Q: What does mBEEF give for K2InI5 (C2, No. 5)?
A: The formation energy is -1.23 eV per atom.

Q: What does r²SCAN give for SrCaCuGa (Amm2, No. 38) (lattice parameters set to SrCaPdGa values)?
A: The density of states within about 0.2 eV of the Fermi level is 0.787 states/eV per atom, the mean Fermi velocity is 4.125 10⁵ m/s, the Drude plasma energy (mean over directions) is 4.275 eV and the resistivity times mean free path, ρλ (mean over directions) is 14.79 10⁻¹⁶ Ω m².

Task: estimate the PET-OMAD-S (machine-learned potential) result for Ga3AlP3Sb (Amm2, No. 38).
Answer: formation energy -0.29 eV per atom

Q: What does r²SCAN give for Ag2Sc2S3Se (C2, No. 5) (+2% (001) biaxial strain)?
A: The calculated band gap is 1.99 eV.